Computed values

With LAK on r2SCAN geometries, we obtain for a Ga atom (neighbours O at 1.88, 1.94, 2.00 and 2.04 Å; H at 1.59 Å; nearest metal Zn at 3.06 Å; 1.59 Å from the defect) at an O vacancy holding one H (charge 0; as H on metal; the missing O was bonded to 2 Ga and 1 Zn; nearest metals Ga at 1.8 Å, Ga at 2.0 Å, Zn at 2.3 Å, In at 3.4 Å and In at 3.9 Å) in low-density amorphous InGaZnO4 (5.24 g/cm³) (remark: a learned potential made the glass; it may ionize in a larger cell; this form is never the stable one in HSE06) a net s spin on the atom (in its PAW sphere) of 0.016 electrons, a net p spin on the atom (in its PAW sphere) of 0.020 electrons and a net d spin on the atom (in its PAW sphere) of 0.003 electrons. Calculations on cyclo[C(CHCH3)CHCHCHCH]* ⟶ cyclo[C(CHCH2)CHCHCHCH]* + H* on RuAl(100) with Al termination with optB88-vdW//rev-vdW-DF2 (remark: the same calculation in rev-vdW-DF2 missed its lab check) yield an activation barrier from the adsorbed reactant of 1.27 eV and an energy of the transition state relative to the gas-phase reactant of -1.40 eV. With PBEsol on r2SCAN+rVV10 geometries, we obtain for TiO2:Sb,N (rutile, 2 Sb_Ti + 2 N_O in 8 f.u.) (lowest arrangement found, stress-free, space group Imm2, the ideal rutile cell's axes a ≤ b) (remark: this method missed its lab check) an optical permittivity along a of 6.99, an optical permittivity along b of 6.99 and an optical permittivity along c of 8.15. With HSE06 on r2SCAN geometries, we obtain for an In atom (bonded to 6 O; 3.93 Å from the defect) at interstitial H (charge +1; as a hydroxyl; nearest metals Zn at 2.4 Å, Zn at 2.6 Å, In at 2.6 Å, In at 2.8 Å and In at 3.0 Å) in amorphous oxide of In and Zn in the atomic ratio 1:1 (remark: such values missed their lab check, which had only other elements; a learned potential made the glass) a quadrupole coupling C_Q of ¹¹⁵In of -258 MHz. With r2SCAN+rVV10, we obtain for a surface C atom (bonded to 3 H, and to C of the adsorbate; 1.2 Å below the adsorbate-free surface's top heavy atom) beside reacted tBuCOOH (turned into C6H13O2 (with CH3 from the slab, on Si)) on (101)-oriented α-cristobalite SiO2 with surface concentrations of 2.4 × 10¹⁴ OSi(CH3)3/cm² and 2.4 × 10¹⁴ OH/cm² (coverage 0.61 per nm²) (remark: one of several forms of this termination; other products may be lower) a bond length C-H of 1.09 Å and a bond length C-C (to the adsorbate) of 1.52 Å. Calculations on the gas-phase reaction SiH2(CO) → SiH2 + CO with a collision-limit estimate on ωB97M-V//PBE0-D3(BJ) (remark: not checked against measurements) yield a log10 of an upper bound on the high-pressure rate constant in s⁻¹ (200 °C) of 6.2, a log10 of an upper bound on the high-pressure rate constant in s⁻¹ (300 °C) of 8.1 and a log10 of an upper bound on the high-pressure rate constant in s⁻¹ (400 °C) of 9.3. Calculations on the reaction [C5H13O2Si]* + Ru(tmm)(CO)3 → [C5H13O2Si]Ru(tmm)(CO)2* + CO (Ru(tmm)(CO)3 = tricarbonyl(trimethylenemethane)ruthenium) at a full inhibitor layer of trimethoxy(propyl)silane (bound by Si(nPr)(OMe)3 → SiC5H13O2* + CH2O* + ½ H2; 2.0 per nm²) on clean W(110) surface (1.48 nm² cell, gas at 10 Pa) with transition-state theory on optB88-vdW//r2SCAN+rVV10 (remark: not checked against measurements; an unconfirmed saddle; the separated products may be too high; with estimated vibrations) yield a log10 of the net rate per site in s⁻¹, ignoring competing reactions (150 °C) of -15.5, a log10 of the net rate per site in s⁻¹, ignoring competing reactions (250 °C) of -12.5 and a log10 of the net rate per site in s⁻¹, ignoring competing reactions (350 °C) of -10.4. With r2SCAN+rVV10, we obtain for ZrO2:(Sc,Ta) in the polar Pca2₁ phase, on 6.25% and 6.25% of cation sites respectively (stress-free, one quasi-random Zr28Sc2Ta2O64 cell) a mean Bader charge of Sc of 2.14 e, a mean Bader charge of Zr of 2.69 e, a mean Bader charge of Ta of 3.04 e and a mean Bader charge of O of -1.34 e.